gaseous HfCl4(PH3), name: tetrachloro(phosphine)hafnium; binary-encounter-Bethe (BEB) theory on G0W0 levels//ωB97X-D3(BJ) (remark: not checked against measurements); Maxwellian EII rate coefficient at kT_e = 2 eV 4.3e-16 m³/s; Maxwellian EII rate coefficient at kT_e = 3 eV 4.2e-15 m³/s; Maxwellian EII rate coefficient at kT_e = 5 eV 3.1e-14 m³/s; Maxwellian EII rate coefficient at kT_e = 10 eV 1.6e-13 m³/s
gaseous BCl(NMe2), name: chloro(dimethylamido)boron; binary-encounter-Bethe (BEB) theory on G0W0 levels//ωB97X-D3(BJ) (remark: not checked against measurements); Maxwellian EII rate coefficient at kT_e = 2 eV 4.2e-16 m³/s; Maxwellian EII rate coefficient at kT_e = 3 eV 3e-15 m³/s; Maxwellian EII rate coefficient at kT_e = 5 eV 1.9e-14 m³/s; Maxwellian EII rate coefficient at kT_e = 10 eV 9.5e-14 m³/s